First-principles data

According to r²SCAN, ZnInCl3 (space group P1) has a shear modulus G of 5 GPa and a modulus of elasticity of 12 GPa.
According to r²SCAN, titanium vanadium sulfide (TiVS₃) (space group P2₁/m) has a shear modulus G of 47 GPa and a modulus of elasticity of 115 GPa.
According to r²SCAN, intermetallic NaMg₃Hg₂ (space group Pmma) has a shear modulus G of 19 GPa and a modulus of elasticity of 48 GPa.
According to r²SCAN+rVV10, tin telluride (Sn₅Te₆) (space group R3̄m) has a shear modulus G of 12 GPa and a modulus of elasticity of 34 GPa.
According to r²SCAN, Co8Pt3 (space group C2/m) has a shear modulus G of 86 GPa and a modulus of elasticity of 227 GPa.
According to r²SCAN, ScHfZr4Ge4 (space group P4/m) has a shear modulus G of 85 GPa and a modulus of elasticity of 208 GPa.
At the r²SCAN+rVV10 level, intermetallic Li₁₂RhZn₆ (space group R3̄) shows a shear modulus G of 15 GPa and a modulus of elasticity of 38 GPa.
At the r²SCAN+U level, CaLaMnSbO₆ (space group Pc) shows a shear modulus G of 64 GPa and a modulus of elasticity of 168 GPa.